{"formula": "ordered Hf1.5Ti1.5In", "sg": "C222", "xc": "r2SCAN", "mean separation ⟨d⟩ between hafnium and its 12 closest neighbors [Å]": 3.049}
{"formula": "Hf3 Sn2 Ti1 Zr2", "sg": "Fmmm", "xc": "r2SCAN", "mean separation ⟨d⟩ between hafnium and its 12 closest neighbors [Å]": 3.108}
{"formula": "Hf5 Mg2 Zn2 Zr3", "sg": "Imm2", "xc": "PBEsol", "mean separation ⟨d⟩ between hafnium and its 12 closest neighbors [Å]": 3.102}
{"formula": "HfZrPb4", "sg": "P-1", "xc": "PBEsol", "mean separation ⟨d⟩ between hafnium and its 12 closest neighbors [Å]": 3.295}